Within PBEsol, the band of the antisymmetric Mo-C stretch of C bonded to Mo and O (mixed with the skeletal bend at C bonded to Mo and O; 2 modes per cell) at the reacting site after the step Mo(CO)6 → Mo(CO)5* + CO* on bare tungsten (110) substrate (slab model with a cell area of 1.1 nm²) (remark: such values missed their lab check in r2SCAN+rVV10; the product may have lower forms) is found to have a harmonic wavenumber (intensity-weighted mean) of 395 cm-1.
Within r2SCAN ΔSCF on r2SCAN+rVV10 geometries, an O atom (bonded to S, and to Si of the surface; one of 2 alike) of intact adsorbed SO2 on bare NiSi(010), in the setting Pnma, whose b is the shortest axis (coverage 0.89 per nm²) (remark: not checked against measurements; the thin slab distorts; the surface is metastable, as it has a lower form) is found to have a core-level O 1s binding-energy shift (relative to O bonded to S in gaseous SO2, after adding the adsorbate-free surface's work function) of -3.52 eV, an initial-state part of the O 1s shift (relative to O bonded to S in gaseous SO2, after adding the adsorbate-free surface's work function) of -0.08 eV and a final-state (screening) part of the O 1s shift (relative to O bonded to S in gaseous SO2, after adding the adsorbate-free surface's work function) of -3.44 eV.
Within PBEsol, Ti cluster with 3 atoms on Rh(111) (lowest-energy 2D structure, lying flat) is found to have a shortest Ti-Ti distance within the cluster of 3.35 Å, a shortest distance to a surface Rh atom of 2.22 Å, a net Bader charge on the cluster of 3.08 e, a net Hirshfeld spin moment on the cluster of 0.0 μB and an adhesion energy against the free cluster frozen in this shape (positive if bound) of 17.19 eV.
A Mo atom (in Cl3Mo; bonded to 3 Cl, and to 2 Si and 2 Ti of the surface) of reacted MoCl5 (split into Cl3Mo (on Si and Ti) and 2 × Cl (on Ti)) on clean C54 TiSi2(001) surface (adsorbed at a surface density of 0.64 × 10¹⁴ per cm²) was studied in RPBE ΔSCF on r2SCAN+rVV10 geometries (remark: its lab check passed, but had no case like this; the thin slab distorts; the surface is metastable, as it has a lower form; may be in another magnetic state; its calibration, in a metal, may not carry over; other products may be lower; about the mean of a spin-split line; less sure for a transition metal in a compound), where its core-level Mo 3d5/2 binding energy (from the Fermi level, calibrated to one measured line) equals 227.60 eV.
Within HSE06-D3(BJ) on r2SCAN+rVV10 geometries, one C atom on free-standing monolayer h-BN with a four-atom hole (one N and its three neighbours) whose 6 rim atoms each carry one H (where it lands) (remark: bonds of the sheet break open) is found to have a calculated gap between the filled and empty levels at Γ (in a periodic sheet of 74 atoms) of 3.21 eV.
Within r2SCAN+rVV10, one B atom on free-standing monolayer h-BN with a six-atom hole (one ring) (remark: barely checked against measurements) is found to have a binding energy (at its deepest site, against the free atom, positive if bound) of 6.69 eV and an energy relative to an adatom on the pristine sheet (at its deepest site) of -6.06 eV.
Within HSE06, interstitial H near the interface of Al2O3 on Si(001) (0.2 Å into the amorphous Al2O3 from interface 1, the upper (001) face of Si against Al2O3, bonded to 1 O at charge +1, bonded to 1 Si at charge -1) (remark: one site in one model; a metastable level; its rebonding leaves an atom further out short of a bond; this method missed its lab check) is found to have a transition level above valence band of Si (0/-1) of 0.42 eV, a transition level below conduction band of Si (0/-1) of 0.70 eV, a transition level above valence band of amorphous Al2O3 (0/-1) of 2.63 eV and a transition level below conduction band of amorphous Al2O3 (0/-1) of 2.81 eV.
An ordered monolayer of the thiol C10H5F17S (R-SH → RS* + H*, R = 1H,1H,2H,2H-perfluorodecyl, H* on a surface anion) on bare AlN(10-10) (2.59 molecules per nm², 2 per cell) was studied in BEEF-vdW on rev-vdW-DF2 geometries (remark: this kind of calculation missed its lab check; such changes were mostly too negative; a packing with broken molecules is lower, so the layer may not last), where its change in work function on coating (the step in the vacuum level, with no band bending) equals 0.04 eV.
C trapped at a vacancy of W in WN (Pm-3m) (C next to 5 W) was studied in PBEsol on rescaled r2SCAN geometries (remark: not checked against measurements), where its binding energy of interstitial C to the vacancy (positive if they attract, without zero-point energy) equals 0.99 eV and its binding energy of interstitial C to the vacancy (positive if they attract, with zero-point energy from r2SCAN) equals 0.99 eV.
A defect pair of a Si dopant on a B site and a missing B atom in hexagonal boron nitride (at the measured lattice, charge -1, spin 1/2, about C1 symmetry, nucleus: N with 2 B at 1.40 Å, with the most spin) was studied in r2SCAN on HSE06 geometries (remark: in a test radical the isotropic part was over 25% off the all-electron value), where its isotropic ¹⁴N hyperfine coupling a equals 110 MHz and its axial ¹⁴N hyperfine coupling b (A∥ = a + 2b) equals 29.6 MHz.
An O vacancy holding one H (charge 0; as H on metal; the missing O was bonded to 4 Zn; nearest metals Zn at 1.9 Å, Zn at 1.9 Å, Zn at 2.2 Å, Zn at 2.7 Å and Zn at 2.9 Å) in amorphous Ga-Zn oxide (Ga:Zn = 1:5) was studied in r2SCAN (remark: not checked against measurements; a learned potential made the glass; it may ionize in a larger cell; this form is never the stable one in HSE06), where its standard deviation of the whole ESR pattern from In, Ga and H hyperfine splittings equals 3.5 mT, its standard deviation of the whole ESR pattern from In, Ga and H hyperfine splittings (without the nucleus that adds most) equals 2.5 mT and its participation ratio of the spin (as a share of a cell of about 150 atoms) equals 0.062.
Within r2SCAN, Co substituting for W at the coincidence interface of tetragonal WSi2(110) with Si-terminated 3C-SiC(111) (one solute atom per 0.71 nm², matched at 4:9 surface cells, rotated by 0.2°, SiC strained by -1.7% and -2.5%) (remark: not checked against measurements; an idealized interface, with no sites tried inside the SiC; includes a transfer of charge that parted faces wouldn't have) is found to have a free-surface segregation energy from a substitutional site in bulk WSi2 (negative if bound) (solute on the SiC fracture surface) of -0.08 eV.
Within rev-vdW-DF2, the reaction Si2H6* → SiH3SiH2* + H* on Si-terminated TaSi2(10-12) precovered with 9.2 Cl per nm² (1.53 nm² cell) (remark: this method missed its lab check on clean surfaces' barriers; the surface itself rearranges; the layer rearranges into a higher form than its reference, and a lower one may exist; the layer has a lower arrangement that the search missed; counts from the reactant's rearranged layer; the top may be too high, as its layer is in a higher form than the reactant's; may include a further rebuilding of the surface; the layer is metastable; no saddle was found on the path) is found to have an energy of the proposed path's top above the separately adsorbed products of 0.80 eV.
An O atom (bonded to 2 In and 2 Ga; 2.99 Å from the defect) at interstitial H (charge +1; as a hydroxyl; nearest metals Ga at 2.5 Å, In at 2.7 Å, In at 2.7 Å, Ga at 2.8 Å and In at 3.1 Å) in amorphous indium gallium oxide with an atomic In:Ga ratio of 1:1 was studied in r2SCAN (remark: not checked against measurements; a learned potential made the glass; without the cell's charged background, about 0.2 eV higher per unit of positive charge; with the core hole its sign may differ), where its initial-state O 1s binding-energy shift (relative to its element's mean in the defect-free film) equals 0.49 eV and its initial-state O 1s binding-energy shift (relative to the same atom without the defect) equals -0.08 eV.
C on O's site next to Ti on Zr's site in monoclinic ZrO2 (P21/c) (charge -1, spin 1/2, on the O site with 4 Zr at a mean 2.21 Å, about C1 symmetry, nucleus: Ti with 6 O at 1.91 to 2.42 Å and 1 C at 1.99 Å, part of the defect, 1.99 Å from the atom with the most spin) was studied in PBEsol on HSE06 geometries (remark: transition-metal guests' couplings missed their lab check; this charge is never the stable one; the orbital term is left out, and may be large), where its axial ⁴⁷Ti hyperfine coupling b (A∥ = a + 2b) equals -0.70 MHz.
Within HSE06 on r2SCAN+rVV10 geometries, a freestanding (011)-oriented Hf0.5Zr0.5O2 thin film 8 cation layers thick, cut from the ferroelectric orthorhombic Pca2_1 phase (c polar axis, Hf and Zr ordered in alternate planes, -1.5% biaxial in-plane strain, 1 pairs of OH⁻ (positive face) and H⁺ (negative face) per 36 Å² cell) (remark: not checked against measurements; the bare film is only metastable; sensitive to the arrangement of H) is found to have a change in ionisation energy from the bare film (from the bulk band edge, mean of both faces) of 0.51 eV.
Within r2SCAN, a metal with a share of the trapped electrons at interstitial H (charge -1; with two electrons trapped on metals) in amorphous indium gallium zinc oxide with an atomic ratio of In:Ga:Zn = 2:1:3 (remark: such values missed their lab check; a learned potential made the glass; most sites may ionize in a larger cell; some sites include a lasting rearrangement of the glass; most sites are probably less stable than at charge +1) is found to have a size of the quadrupole coupling C_Q of ⁶⁷Zn (mean over 12 sites where that is Zn) of 20.5 MHz, a size of the quadrupole coupling C_Q of ⁶⁷Zn (lowest of 12 sites where that is Zn) of 8.3 MHz, a size of the quadrupole coupling C_Q of ⁶⁷Zn (highest of 12 sites where that is Zn) of 32.0 MHz and a scatter (1σ) of the size of the quadrupole coupling C_Q of ⁶⁷Zn (over 12 sites where that is Zn) of 8.8 MHz.
one Br atom on free-standing graphene with a divacancy rebuilt as three pentagons and three heptagons was studied in RPBE-D3(0) on r2SCAN+rVV10 geometries (remark: r2SCAN+rVV10 missed the one such barrier measured; bonds of the sheet break open; partly strain, at r2SCAN+rVV10's lattice constant), where its energy relative to the free atom (at the transition state for passing through) equals 7.55 eV, its energy relative to ½ Br2 (at the transition state for passing through) equals 8.67 eV and its energy relative to an adatom on the pristine sheet (at the transition state for passing through) equals 8.35 eV.
Within r2SCAN+rVV10 on r2SCAN geometries, the recoil ejection of H from the surface of Si(111), with one H on each top Si atom, then modified (added HCl: 5.2 per nm²) (kick along the outward normal to the H atom, which has 1 H-Si bond to the surface and lies 2.27 Å below the highest atom, 1.15 nm² cell at 0 K) (remark: the same calculation in r2SCAN missed its lab check on differences between elements' cohesive energies) is found to have a frozen-atom removal energy (to take neutral H far away with every atom frozen) of 3.71 eV.
Within r2SCAN, InAs (F-43m) (in tension along [221], other stresses relaxed) is found to have a transverse strain (perpendicular to the load and to [1-10], at 15% tensile strain) of -6.9 %, a transverse strain (perpendicular to the load and to [1-10], at 17.5% tensile strain) of -8.4 %, a transverse strain (perpendicular to the load and to [1-10], at 20% tensile strain) of -9.9 %, a transverse strain (perpendicular to the load and to [1-10], at 22.5% tensile strain) of -11.5 % and a transverse strain (perpendicular to the load and to [1-10], at 25% tensile strain) of -11.0 %.
an undercoordinated In with one dangling bond, two bonds to As and one to O near the interface of Al2O3-capped, In-terminated InAs(001) (0.7 Å into the InAs from interface 2, the lower cation-terminated (001) face of InAs against Al2O3, total charge 0, reaction: In• + H2O → In-OH + H) was studied in HISS (remark: one path at one site in one model; the released atom ends up bonded, not free; an end point may not be fully relaxed; the products have a lower arrangement; not checked against measurements), where its reverse barrier equals 0.08 eV.
Within PBE0-D3(BJ)/SMD//B3LYP-D4, the attack of aqueous HF2⁻ that breaks the Si–Si bond of the Si cluster model SiH3-SiH3 (direct reaction in 1 M etchant without forming an adduct, 6 extra explicit solvent waters) (remark: this method missed its lab check) is found to have a Gibbs energy barrier at 25 °C (largest rise from the reactants or any minimum reached first) of 104.0 kJ/mol and a log10 of the Eyring rate per bond in s⁻¹ (25 °C, 1 mol/L of etchant) of -5.4.
Within HSE06, C on Hf's site near the interface of monoclinic HfO2(001) on amorphous SiO2 (0.4 Å into the monoclinic HfO2 from interface 2, at a site bonded to 7 O) (remark: one site in one model; includes a wider rearrangement of the stack; involves a charge at which the stack's own anions bond to each other; this method missed its lab check) is found to have an effective correlation energy U (charge +1) of -0.12 eV.
Within r2SCAN+rVV10//rev-vdW-DF2, *CH3NC(CH3)NCH2O → *CH3NC(CH3)NCH2 + *O over Cu(111) (remark: not checked against measurements) is found to have a reaction energy (each species adsorbed separately) of 0.62 eV.